Simulation summary

compound, space group, case, functional, remark, result
CsTeF5, #62, -, DFT (r2SCAN), -, rms displacement of Cs along the a axis at 298 K 0.198 Å; b-axis RMS displacement of Cs at 298 K 0.186 Å; r.m.s. amplitude of thermal vibration of Cs along the c-axis at T = 298 K 0.178 Å; rms displacement of Te along the a axis at 298 K 0.171 Å; b-axis RMS displacement of Te at 298 K 0.152 Å; r.m.s. amplitude of thermal vibration of Te along the c-axis at T = 298 K 0.157 Å
Ga2Fe3, #166, -, DFT-PBEsol, -, ρ(300 K) 31.0 μΩ cm
AgScC2O6, #15, -, DFT (r2SCAN), -, ion-clamped dielectric constant 3.52; ionic dielectric constant ε_ion 6.94; index of refraction 1.88; n_max − n_min 0.125; R (below Eg) 0.093; electronic polarizability 12.0 Å³ per formula unit
AgSi2BO6, #15, -, DFT (r2SCAN), -, high-frequency edge of the phonon DOS 1228 cm-1; highest LO phonon frequency at Γ 1228 cm-1; average phonon frequency 537 cm-1; Debye temperature from the mean lattice vibrational frequency 1031 K; width of the widest forbidden frequency range between phonon bands 27 cm-1; zero-point energy correction 99.9 meV per atom
Y4Te3S4, #12, n-type carriers, r2SCAN+SOC, -, maximum S²σ/τ at 300 K 40 ×10¹⁰ W/(m K² s); maximum S²σ/τ at 600 K 67 ×10¹⁰ W/(m K² s); maximum S²σ/τ at 900 K 80 ×10¹⁰ W/(m K² s)
AlInMgSe4, #82, at 300 K, r2SCAN+rVV10, -, median free path of the heat carriers 96 nm; median group velocity of heat-carrying phonons 2.0 km s⁻¹; median phonon scattering time for heat-carrying modes 41 ps
ErS2, #14, -, DFT (r2SCAN), -, "high-frequency edge of the phonon DOS 399 cm-1; average phonon frequency 198 cm-1; Debye temperature from the mean lattice vibrational frequency 380 K; width of the widest forbidden frequency range between phonon bands 46 cm-1; zero-point energy correction 36.8 meV per atom; constant-volume specific heat (Cv, 298 K) 0.296 J/(g K)"
C3H4KN7O, #4, hole carriers, r2SCAN+SOC, "The holes are so heavy that they may hop rather than move in bands, which the calculation assumes", maximum S²σ/τ at 300 K 7.0 ×10¹⁰ W/(m K² s); maximum S²σ/τ at 600 K 9.4 ×10¹⁰ W/(m K² s); maximum S²σ/τ at 900 K 9.8 ×10¹⁰ W/(m K² s)